{"formula": "diamond cubic elemental silicon", "sg": "Fd-3m, No. 227", "case": "Pd_Si, charge -1, spin 1/2, about C1 symmetry, nucleus: Pd with 4 Si at 2.31 to 2.36 Å, part of the defect and with the most spin", "xc": "PBEsol on HSE06 geometries", "remark": "transition-metal guests' couplings missed their lab check; not the lowest state that a search found; the ground state is unsure; the orbital term is left out, and may be large", "anisotropic hyperfine parameter b for ¹⁰⁵Pd (A∥ = a + 2b) [MHz]": -13.8}
{"formula": "the aqueous cleavage of the Si-N bond of SiH(NH2)2-NHSiH3 (a cluster model of hydrogen-rich nitride or polysilazane) by H3PO4", "case": "3 further explicit waters, etchant at 1 mol/L, associative path", "xc": "ωB97M-V/C-PCM//B3LYP-D4", "remark": "this method missed its lab check; the change with temperature is unreliable; probably overstates the barrier, as another protonated group would leave first; ωB97M-V's Si-N barriers are far below those from measured etch rates", "per-bond log10 TST rate (rate in s⁻¹) for 1 M etchant at T = 80 °C": 8.4, "per-bond log10 TST rate (rate in s⁻¹) for 1 M etchant at T = 160 °C": 8.2}
{"formula": "metathesis reaction WF6 + SiH2Cl2 → WClF5 + SiH2ClF in the gas phase", "xc": "ωB97M-V//ωB97X-D3(BJ)", "remark": "not checked against measurements", "H(products) − H(reactants) at 298 K [kJ mol⁻¹]": -1.9, "free enthalpy of reaction ΔrG at 100 °C and 1 bar [kJ mol⁻¹]": -9.0, "free enthalpy of reaction ΔrG at 200 °C and 1 bar [kJ mol⁻¹]": -10.8, "free enthalpy of reaction ΔrG at 300 °C and 1 bar [kJ mol⁻¹]": -12.6, "free enthalpy of reaction ΔrG at 400 °C and 1 bar [kJ mol⁻¹]": -14.4}
{"formula": "bare CoO(100)", "case": "reaction Co(HCOO)2* + 2 H* (on O) → Co vacancy holding 2 H + Co(HCOO)2(g) at a top Co atom (originally bonded to 5 O), 1.42 nm² cell", "xc": "HSE06-D3(BJ)//r2SCAN+rVV10", "remark": "not checked against measurements; a structure isn't fully relaxed", "energy to desorb the etch product [eV]": 3.13}
{"formula": "GaN(10-10) surface with every top-layer Ga capped by one NH2 and every top-layer N capped by one H", "case": "reaction N-H* + SiMe3(NMe2) → N-SiMe3* + HNMe2 (first ligand exchange), surface supercell of 0.99 nm²", "xc": "transition-state theory on HSE06-D3(BJ)//r2SCAN+rVV10", "remark": "r2SCAN+rVV10 missed its lab check on barriers", "log10 k (s⁻¹) for barrier crossing from the adsorbed state, 100 °C": -10.7, "log10 k (s⁻¹) for barrier crossing from the adsorbed state, 200 °C": -5.7, "log10 k (s⁻¹) for barrier crossing from the adsorbed state, 300 °C": -2.5, "log10 k (s⁻¹) for barrier crossing from the adsorbed state, 400 °C": -0.2}
{"formula": "Ruddlesden-Popper Sr4Ti3O10", "case": "(001) film clamped to the lattice of SrVO3, space group Cmce, the ideal Ruddlesden-Popper cell's axes a ≤ b, single domain at 0 K and fixed strain", "xc": "PBEsol", "remark": "the same calculation in r2SCAN+rVV10 missed its lab check", "directionally averaged static relative permittivity εr": 83.0, "out-of-plane static κ": 53.9, "εa(0)": 97.5, "static dielectric constant along b": 97.5, "zero-frequency relative permittivity for E ∥ c": 53.9}
{"formula": "cation–anion co-doped tetragonal ZrO2 (P42/nmc) with Nb on 12.5% of cation sites and N on 6.25% of anion sites", "case": "fully relaxed Zr28Nb4O60N4 supercell, one special quasi-random structure", "xc": "LDA", "remark": "the same calculation in r2SCAN+rVV10 missed its lab check", "average low-frequency dielectric constant at constant strain": 45.8, "smallest principal value of εr^S (static)": 21.3, "intermediate principal low-frequency dielectric constant at constant strain, ionic plus electronic": 54.4, "maximum principal value of the clamped static dielectric tensor (constant strain)": 61.7}
{"formula": "amorphous hydrogenated silicon-rich nitride (SiN:H) with 13 atomic percent hydrogen (simulation cell Si52N56H16)", "case": "reaction Si-H + HF → Si-F + H2 of one molecule with one Si-H bond, at one 1.49 Å bond picked for a low product, with the attacked Si bonded to 1 H and 3 N, and the leaving H to 1 Si, at the transition state", "xc": "r2SCAN+rVV10", "remark": "the glass is a bond-switching model", "QTAIM charge of the attacked Si center [e]": 3.04, "AIM charge on the departing hydrogen atom [e]": -0.35, "net atomic charge of the molecule's F from Bader analysis [e]": -0.80, "Bader charge q(H) of the transferred atom [e]": 0.30}
{"formula": "SiH2(NEt2)2 adsorbed on bare anatase TiO2(101)", "case": "coverage 0.52 per nm², reacted: its Si on 1 O, rearranged, and in the adsorbate 1 Si-H bond opened and 1 N-H bond formed", "xc": "RPBE-D3//r2SCAN+rVV10", "remark": "not checked against measurements; electrons probably enter the slab's conduction band, so it's sensitive to the cell and method; other products may be lower", "E_ads for reactive adsorption from the gas phase (negative if exothermic) [eV]": -2.11}
{"formula": "amorphous SiO2 with 4.1 OH per nm²", "case": "N atom (in a molecule with no bond to the surface; bonded to 2 N; accepting an H bond from O) of intact adsorbed benzotriazole, coverage 0.69 per nm²", "xc": "HSE06 ΔSCF on r2SCAN+rVV10 geometries", "remark": "its lab check passed, but had no case like this; one small patch, and a learned potential made the glass; the surface is metastable, as it has a lower form", "BE(N 1s) relative to E_vac of the surface prior to adsorption (single-line experimental calibration) [eV]": 406.49}
{"formula": "gas-phase dissociative ionization e⁻ + GaMeI → GaI⁺ + CH3 + 2 e⁻", "xc": "B2GP-PLYP-D3(BJ)//ωB97X-D3(BJ)", "remark": "not checked against measurements", "0 K thermochemical threshold energy [eV]": 9.92}
{"formula": "reaction Rh(C2H4)2(Cp)* → Rh(cyclo[CCHCHCHCH])(C2H4)2* + H* on Rh(111) precovered with 5.1 H per nm²", "case": "A = 1.57 nm²", "xc": "harmonic transition-state theory on rev-vdW-DF2", "remark": "this method missed its lab check on clean surfaces' barriers; may be too fast, as any rise to the separated fragments isn't counted", "log10(kf/s⁻¹) at 200 °C": 8.0, "log10(kf/s⁻¹) at 300 °C": 8.9, "log10(kf/s⁻¹) at 400 °C": 9.6}